First-principles data

crystal & system & functional & remark & result \\
\hline
α-cristobalite SiO2(101) with 4.9 single silanols per nm² & etch step (*O)SiF(CH3)2 + HF(g) + NH3(g) → *OH + NH3(g) + SiF2(CH3)2(g) (HF breaking the last Si-O back bond, with NH3 as the proton's relay), 1.63 nm² cell & rev-vdW-DF2//r2SCAN+rVV10 & not checked against measurements & ΣE(isolated products) − ΣE(isolated reactants) -0.05 eV; ΔE (separated reactants → adsorbed products) -1.13 eV; energy cost of releasing both volatile products from the surface into the gas phase 1.08 eV \\
the reaction CH3CH2OH* → CH2CH2OH* + H* on Ir(111) precovered with 7.8 Cl per nm² & 1.03 nm² cell & rev-vdW-DF2 & not checked against measurements; the layer rearranges into a higher form than its reference, and a lower one may exist; the search may have missed a lower arrangement of the layer & reaction energy E$_{rxn}$, non-interacting separate adsorbates 0.89 eV \\
surface step Si$_2$H$_6$* + Br* → SiH$_3$SiH$_2$* + HBr* on the Si-terminated (112) surface of tetragonal MoSi$_2$ with 6.5 pre-adsorbed Br per nm² & 1.24 nm² surface supercell & RPBE//rev-vdW-DF2 & not checked against measurements; the surface itself rearranges; the layer rearranges into a higher form than its reference, and a lower one may exist; the layer has a lower arrangement that the search missed & reaction energy E$_{rxn}$, non-interacting separate adsorbates 0.98 eV \\
the reaction CH3NC(CH2)NCH2* → CH3NC(CH2)N* + CH2* on Al/Cu-terminated θ-CuAl2(101) & - & rev-vdW-DF2 & not checked against measurements & reaction energy E$_{rxn}$, non-interacting separate adsorbates -0.27 eV \\
CHNH* → HCN* + H* on the Al-terminated NiAl(100) surface & - & r2SCAN+rVV10//rev-vdW-DF2 & not checked against measurements & reaction energy E$_{rxn}$, non-interacting separate adsorbates 0.48 eV \\
the reaction CHCHCCH(O)CH2CH2CCH* → CHCHCCH(O)CH2CH2CC* + H* on Rh(100) & - & rev-vdW-DF2 & not checked against measurements & reaction energy E$_{rxn}$, non-interacting separate adsorbates -0.03 eV \\
Si$_{0.5}$Ge$_{0.5}$(100)-(2×1) surface, each dimer atom capped by one F & etch step F(g) → F (on the site's own Ge), with the surface's Ge-Si and Ge-F parted, and Si-F formed (the first reaction of F• near the Ge-Si back bond of (*Si)GeF3; once the site has reacted with 2 F2), at a site where one Ge atom starts bonded to F at 1.70, F at 1.75, F at 1.75, F at 2.28, Si at 2.37 Å, 1.22 nm² cell & RPBE//r2SCAN+rVV10 & not checked against measurements; one random arrangement of the alloy & energy of reaction, separated reactants to product -3.39 eV \\
surface reaction N$_2$O(ads) → NO(ads) + N(ads) on Cp-covered Mo(110) (2.3 Cp nm⁻²) & 1.75 nm² surface supercell & optB88-vdW//rev-vdW-DF2 & not checked against measurements; an adsorbed state may be short-lived; it may split as it lands & reaction energy E$_{rxn}$, non-interacting separate adsorbates -1.98 eV \\